Simulation summary

- Pt adatom on freestanding monolayer 1T-SnS<sub>2</sub>: DFT-HSE06 (remark: the defect holds the carrier little better than the perfect sheet does; such values missed their lab check) transition level above valence band (+2/+1) 0.00 eV, transition level below conduction band (+2/+1) 2.52 eV, transition level relative to the vacuum level (+2/+1) -7.44 eV
- EtCOOH adsorbed on 4H-SiC(0001), with one OH on each top Si atom, coverage 1.02 per nm², intact: r2SCAN+rVV10 (remark: an idealized termination) deformation energy of the surface 0.19 eV, deformation energy of the adsorbate 0.10 eV, interaction energy of the deformed adsorbate and surface -0.97 eV, nonlocal dispersion term of the adsorption energy -0.26 eV
- gaseous GaMe(iBu), name: isobutyl(methyl)gallium: binary-encounter-Bethe (BEB) theory on Hartree-Fock orbitals with an ωB97M-V threshold (remark: not checked against measurements) total electron-impact ionization cross section at 50 eV 16.3 Å², total electron-impact ionization cross section at 70 eV 17.2 Å², total electron-impact ionization cross section at 100 eV 16.6 Å², total electron-impact ionization cross section at 200 eV 13.2 Å², total electron-impact ionization cross section at 500 eV 7.84 Å², total electron-impact ionization cross section at 1000 eV 4.82 Å²
- the reaction Mo(OH)F4* + H* → MoF4* + H2O* on Mo(110): rev-vdW-DF2 (remark: this method missed its lab check; a lower path, on which other bonds change too, may exist) activation barrier from the separately adsorbed reactants 1.80 eV
- H_i near the SiO<sub>2</sub>/Si(001) interface in model 3, 5.6 Å into the amorphous SiO2 from interface 1, bonded to 1 O at charge +1, bonded to 1 Si at charge -1: HISS (remark: one site in one model; shallow levels aren't counted; its depth differs with its charge) stable charge with the Fermi level at the VBM of Si 1 e, stable charge with the Fermi level at the CBM of Si -1 e
- heavily doped InAs (F-43m) with 3.7% substitution of As by S ([S] = 6.6×10²⁰ cm⁻³), periodic array of neutral dopants, at the undoped r2SCAN+rVV10 lattice, no spin-orbit coupling: LAK on r2SCAN geometries (remark: the same calculation in HSE06 missed its lab check) rise of the absorption edge (undoped host with as many electrons in rigid bands) 1.333 eV, optical effective mass (undoped host with as many electrons in rigid bands) 0.253 m_e, unscreened plasma energy (undoped host with as many electrons in rigid bands) 1.89 eV
- Nb(CH<sub>3</sub>)Cl<sub>2</sub>(a) → NbCl<sub>2</sub>(a) + CH<sub>3</sub>(a) at the Si-terminated NbSi<sub>2</sub>(10-12) surface: r2SCAN+rVV10//rev-vdW-DF2 (remark: the same calculation in rev-vdW-DF2 missed its lab check; the surface itself rearranges) activation barrier from the adsorbed reactant 0.87 eV
- clean (001) surface of silicon with 2×1 periodicity, reaction GeH4(g) → GeH3* + H* (dissociative adsorption; GeH3 goes to the P atom and H to the Si atom) at the two atoms of one dimer (bare Si and bare P), 2.36 nm² cell: rev-vdW-DF2//r2SCAN+rVV10 (remark: r2SCAN+rVV10 missed its lab check on barriers) activation barrier (from the adsorbed state) 0.31 eV, transition-state energy (relative to the separated reactants) 0.11 eV, reverse barrier 1.64 eV, overall barrier (largest rise from any state to a later one) 0.31 eV
- electron-impact cracking of CF<sub>2</sub>ClBr gas to CF<sub>2</sub>Br⁺ + Cl + 2e⁻: PBE0-D3(BJ)//ωB97X-D3(BJ) thermochemical threshold energy at 0 K 11.75 eV
- gaseous SeHMe⁻, doublet, in loosely held pieces, anion of: hydrido(methyl)selenium: ωB97X-D3(BJ) (remark: the ion is at best metastable) Hirshfeld charge on the Se atom -0.78 e, Hirshfeld spin population on the Se atom 0.10
- InGaZnO<sub>4</sub> in a low-density amorphous state at 5.53 g/cm³, In atom (with a share of the trapped electrons; neighbours O at 2.16, 2.18, 2.18 and 2.34 Å; nearest metal Zn at 2.57 Å; 2.91 Å from the defect) at interstitial H (charge -1; as a hydroxyl; nearest metals Ga at 2.4 Å, Zn at 2.5 Å, Ga at 2.7 Å, In at 2.9 Å and Zn at 3.0 Å): DFT-r2SCAN (remark: such values missed their lab check, which had only other elements; a learned potential made the glass; metals trap two of the electrons, and in HSE06 such forms are almost never as stable as charge +1; includes a lasting rearrangement of the glass) quadrupole coupling C_Q of ¹¹⁵In -346 MHz, field-gradient asymmetry η 0.28
- a-In–Ga–Zn–O with cation ratio In:Ga:Zn = 1:3:2, In atom (bonded to 5 O at 2.08 to 2.24 Å), defect-free, quenched sample 2: HSE06 on r2SCAN geometries (remark: such values missed their lab check, which had only other elements; a learned potential made the glass) quadrupole coupling C_Q of ¹¹⁵In 346 MHz
- gamma-ZrH, r2SCAN structure: DFT-PBEsol product ρλ of resistivity and mean free path (constant mean free path, along a) 17.6 ×10⁻¹⁶ Ω m², product ρλ of resistivity and mean free path (constant mean free path, along c) 8.39 ×10⁻¹⁶ Ω m², product ρλ of resistivity and mean free path (constant mean free path, from the conductivity's mean over directions) 12.9 ×10⁻¹⁶ Ω m²
- Rb–Y pair (neutral atoms, isolated), lowest electronic state found, spin-unrestricted: scalar-relativistic ωB97M-V (remark: unlike r2SCAN's) net number of unpaired spins (0.3 Å apart) 2, net number of unpaired spins (1.2 Å apart) 2, net number of unpaired spins (1.3 Å apart) 2, net number of unpaired spins (1.4 Å apart) 2, net number of unpaired spins (1.5 Å apart) 2
- zinc oxide ZnO in P6<sub>3</sub>mc, #186, I1 stacking fault on (0001), with 10×10²⁰ free electrons per cm³: DFT-r2SCAN expansion normal to the fault 0.01 Å
- Mn substituting for Cu at the coincidence interface of Al-terminated θ-CuAl2(001) with O-terminated α-quartz SiO2(0001), one solute atom per 1.08 nm², matched at 3:5 surface cells, rotated by 15°, SiO2 strained by 3.5% and -0.4%: DFT-PBEsol (remark: not checked against measurements; an idealized interface, with no sites tried inside the SiO2; the partner has distorted) segregation energy from a substitutional site in bulk CuAl2 (negative if bound) (most stable site) -0.25 eV
- excess oxygen atom in a-Ru<sub>50</sub>Ta<sub>50</sub>, in one cell, at the most stable site, with nearby atoms Ta 2.10, Ta 2.11, Ta 2.11, Ta 2.12, Ru 2.39 Å away, without zero-point energy: PBEsol on rescaled r2SCAN geometries (remark: not checked against measurements; a learned potential made the glass) solution energy at the most stable site (per atom, from triplet O2 gas) -3.22 eV
- O<sub>2</sub> on fluorinated m-HfO<sub>2</sub>(001) (7.6 bridging F/nm²), coverage 0.95 per nm², intact: RPBE-D3//r2SCAN+rVV10 (remark: not checked against measurements; one of several forms of this termination; the surface is metastable, as it has a lower form) adsorption energy (negative if bound) -0.07 eV
- a-In–Ga–Zn–O with cation ratio In:Ga:Zn = 3:1:2, O atom (bonded to 1 Ga and 2 Zn; 3.28 Å from the defect) at an O vacancy (charge +2; the missing O was bonded to 1 In and 2 Zn; nearest metals Zn at 2.2 Å, In at 2.6 Å, Zn at 2.9 Å, Zn at 3.2 Å and In at 3.2 Å): HSE06 on r2SCAN geometries (remark: such values missed their lab check; a learned potential made the glass) quadrupole coupling C_Q of ¹⁷O -5.05 MHz
- a-In–Ga–Zn–O with cation ratio In:Ga:Zn = 2:2:1, O atom (neighbours Zn at 2.06 Å (which has 4 O), In at 2.13 Å (5 O), In at 2.13 Å (5 O), In at 2.19 Å (6 O)), defect-free, quenched sample 5: HSE06 ΔSCF on r2SCAN geometries (remark: not checked against measurements; a learned potential made the glass) core-level O 1s binding-energy shift (relative to its element's mean in the defect-free film) 0.33 eV
- strontium-doped ZrO<sub>2</sub>, antipolar orthorhombic phase (Pbca), 6.25% of cation sites doped, 3.12% of oxygen sites vacant as compensation, stress-free, one quasi-random Zr30Sr2O62 cell: r2SCAN+rVV10 mean Bader charge of Sr 1.61 e, mean Bader charge of Zr 2.68 e, mean Bader charge of O -1.35 e
- the gas-phase oxidative addition RhCl(PF3)2 + H2O → RhH(OH)Cl(PF3)2: transition-state theory with Eckart tunneling on ωB97M-V//ωB97X-D3(BJ) (remark: this method missed its lab check on rates; may be far slower at low pressure) log10 of the rate constant in cm³ molecule⁻¹ s⁻¹ (100 °C, high-pressure limit) -24.1, log10 of the rate constant in cm³ molecule⁻¹ s⁻¹ (200 °C, high-pressure limit) -21.9, log10 of the rate constant in cm³ molecule⁻¹ s⁻¹ (300 °C, high-pressure limit) -20.4, log10 of the rate constant in cm³ molecule⁻¹ s⁻¹ (400 °C, high-pressure limit) -19.3
- gas-phase ion-pair formation e⁻ + PO(OMe)2 → P(OMe)2⁺ + O⁻ + e⁻: PBE0-D3(BJ)//ωB97X-D3(BJ) (remark: not checked against measurements) thermochemical threshold energy at 0 K 10.54 eV
- hydroxylated α-Al<sub>2</sub>O<sub>3</sub>(0001) with a bridging OH density of 15.3 nm⁻², band of the bend of OH bonded to two Al (the 3rd highest in wavenumber of 3 such; one mode per cell) at the reacting site before the step O-H* + SiCl4 → O-SiCl3* + HCl, 1.4 nm² cell: r2SCAN+rVV10 (remark: not checked against measurements; less sure, as it couples to atoms that were held) infrared intensity (per cell, field normal to the surface) 4.9 km/mol
- Si<sub>2</sub>H<sub>6</sub>/freestanding 1L-MoS<sub>2</sub> with V_S in the top S plane at a concentration of 1 per 16 sites of that plane, coverage 0.72 per nm², reacted: split into SiH2 (on Mo) and SiH4 (unbound), 1 Si-H and 1 Si-Si bonds opened and 1 Si-H bond formed: r2SCAN+rVV10 (remark: not checked against measurements; other products may be lower) reactive adsorption energy from the gas (negative if exothermic) -1.15 eV
- a-WO<sub>3</sub> surface (4.1 OH nm⁻²) representing the native oxide of tungsten, reaction aniline → NHPh* + H* (by N-H scission), 1.46 nm² cell: r2SCAN+rVV10 (remark: not checked against measurements; one patch of a glass that a learned potential made) reaction energy (from the separated reactants to the adsorbed products) -0.45 eV
- [Zn(C<sub>6</sub>H<sub>4</sub>N<sub>3</sub>)(H<sub>2</sub>O)<sub>5</sub>]+ in water, octahedral, singlet, ligand bound by 1 ring N; ligand, in any protonation state: benzotriazole: ωB97M-V/SMD//B3LYP-D4 with no outer waters intrinsic atomic orbital charge on Zn 1.56 e, intrinsic atomic orbital charge on the benzotriazole ligand -0.77 e, mean intrinsic atomic orbital charge per water ligand 0.04 e, intrinsic atomic orbital charge on the most positive H 0.437 e
- aqueous ligand exchange reaction [SiO<sub>2</sub>(OH)<sub>2</sub>]²⁻ + C<sub>6</sub>H<sub>6</sub>O<sub>2</sub> → [SiO(C<sub>6</sub>H<sub>4</sub>O<sub>2</sub>)(OH)<sub>2</sub>]²⁻ + H<sub>2</sub>O, ligand, in any protonation state: catecholate: DLPNO-CCSD(T)/CBS//B3LYP-D4 plus ωB97M-V/SMD solvation with no outer waters (remark: not checked against measurements, and ωB97M-V/SMD's mean absolute error on binding constants is 8.1 log units) log10 of the equilibrium constant at 25 °C 8.4
- defective BaTiO<sub>3</sub> in the perovskite structure with 2 H_int and 1 barium vacancy per 8-formula-unit cell, lowest arrangement found, stress-free, space group P1, pseudocubic axes a ≤ b ≤ c: DFT (LDA) (remark: the same calculation in r2SCAN+rVV10 missed its lab check; the cell is polar, so this may be a frozen ferroelectric's response) soft-mode frequency along a 119 cm-1, soft-mode frequency along b 243 cm-1, soft-mode frequency along c 249 cm-1, soft-mode share of the ionic permittivity along a 0.24, soft-mode share of the ionic permittivity along b 0.11, soft-mode share of the ionic permittivity along c 0.12
- diamond-cubic Ge, Ta<sub>Ge</sub>, charge -1, 2 unpaired electrons, no free-carrier scattering, 1e20 defects/cm³, 300 K, relaxation-time approximation: PBEsol (partly with r2SCAN force constants) + T-matrix and Boltzmann transport (remark: the same calculation in r2SCAN missed its lab check on dopants that give free carriers; leaves out scattering by the defect's spin or reorientation; from a small supercell, whose images affect the defect strongly; the host's gap nearly or wholly closes in this functional; sensitive to a small gap between the defect's levels) phonon frequency (below which 50% of the heat is carried) 0.89 THz, phonon mean free path (below which 50% of the heat is carried) 720 nm
- RuO<sub>4</sub> + H<sub>2</sub> → RuO<sub>2</sub>(OH)<sub>2</sub> (addition, gas phase): transition-state theory with Eckart tunneling on PBE0-D3(BJ)//ωB97X-D3(BJ) (remark: not checked against measurements; may be far slower at low pressure) log10 of the rate constant in cm³ molecule⁻¹ s⁻¹ (100 °C, high-pressure limit) -18.1, log10 of the rate constant in cm³ molecule⁻¹ s⁻¹ (200 °C, high-pressure limit) -16.8, log10 of the rate constant in cm³ molecule⁻¹ s⁻¹ (300 °C, high-pressure limit) -15.9, log10 of the rate constant in cm³ molecule⁻¹ s⁻¹ (400 °C, high-pressure limit) -15.2
- silicon (100) surface in the 2×1 reconstruction with one hydrogen atom at each end of every dimer, etch step (*Si)2(*SiH)CH + HCl(g) → (*Si)2CH2 + *SiHCl (HCl breaking the C-Si dimer bond; C in place of the reacting Si atom), 1.18 nm² cell: HSE06-D3(BJ)//r2SCAN+rVV10 with a CCSD(T) cluster correction (remark: not checked against measurements) adsorption energy before reaction (negative if bound) -0.27 eV, reaction energy (from the separated reactants to the product) -1.81 eV